At the r2SCAN level, a Ga atom (bonded to 5 O; 3.73 Å from the defect) at an O vacancy holding two H (charge 0; as two H on metals; the missing O was bonded to 2 In and 2 Zn; nearest metals In at 1.9 Å, In at 2.2 Å, Zn at 2.3 Å, Zn at 2.3 Å and Ga at 3.4 Å) in low-density a-InGaZnO4 model with ρ = 5.24 g·cm⁻³ (remark: such values missed their lab check; a learned potential made the glass) shows a ⁷¹Ga quadrupolar coupling constant C_Q of -15.0 MHz and a quadrupole asymmetry parameter η of 0.60.